Q: What does r2SCAN+rVV10 give for a Pca2_1 HfO2 (001) slab in vacuum (6 cation layers) (polar along c, each face carrying 1 H2O per 26 Å² cell, with 1 H⁺ fewer on the positive face and 1 more on the negative face) (remark: not checked against measurements)?
A: The mean cation–O bond length for 3-coordinate O on the negatively polarized surface is 2.11 Å, the mean QTAIM charge of O coordinated by 3 cations at the negative-polarization surface is -1.32 e, the average cation–OH bond length for 1-fold coordinated OH on the negative polar surface is 2.04 Å, the mean net charge from Bader analysis of OH with 1 cation neighbour on the polarisation's negative face is -0.69 e, the mean metal–OH distance for OH bonded to 2 metal atoms at the negative polar face is 2.17 Å and the average Bader charge q_B of OH bridging 2 cations on the negatively polarised face is -0.68 e.

Q: What does r2SCAN+rVV10 give for a free-standing (111) film of 5 cation layers cut from polar orthorhombic (Pca21) Hf0.5Zr0.5O2 (polar axis c, Hf and Zr in alternate planes, with 4 × (O replaced by NH) on each face per 45 Å² cell) (remark: not checked against measurements)?
A: The average M–O_3c bond length on the positive polar face is 2.15 Å, the mean QTAIM charge of O with 3 nearest-neighbour cations at the polarisation's positive face is -1.35 e, the average M–O_4c bond length on the positive polar face is 2.20 Å and the mean QTAIM charge of O with 4 nearest-neighbour cations at the polarisation's positive face is -1.36 e.